Calculated properties

ScCu2Si3 (C2/m) | DFT (r2SCAN) | principal component of the electric field gradient at the scandium site: 1.09 ×10²¹ V/m² | scandium electric field gradient (EFG) asymmetry parameter: 0.38 | magnitude of C$_{Q}$(Sc): 5.77 MHz | highest zero-field quadrupole resonance frequency of the Sc nuclei: 1.22 MHz
BaCuGeSr (R3m) | r²SCAN+rVV10 | principal component of the electric field gradient at the germanium site: -1.41 ×10²¹ V/m² | germanium electric field gradient (EFG) asymmetry parameter: 0.00 | magnitude of C$_{Q}$(Ge): 6.70 MHz | highest zero-field quadrupole resonance frequency of the Ge nuclei: 1.12 MHz
GaIn$_{3}$Pd$_{4}$ (P4/mmm) | DFT (r2SCAN) | principal component of the electric field gradient at the gallium site: 0.79 ×10²¹ V/m² | gallium electric field gradient (EFG) asymmetry parameter: 0.00 | magnitude of C$_{Q}$(Ga): 3.25 MHz | highest zero-field quadrupole resonance frequency of the Ga nuclei: 1.63 MHz
Na4ScIn3Si8O24 (C2) | DFT (r2SCAN) | principal component of the electric field gradient at the scandium site: 1.27 ×10²¹ V/m² | scandium electric field gradient (EFG) asymmetry parameter: 0.06 | magnitude of C$_{Q}$(Sc): 6.73 MHz | highest zero-field quadrupole resonance frequency of the Sc nuclei: 1.44 MHz